Calculated properties

* Al7As6Ga2P3 (Cm), -3% uniaxial deformation along [100]: PBEsol CBM effective mass 0.34 m_0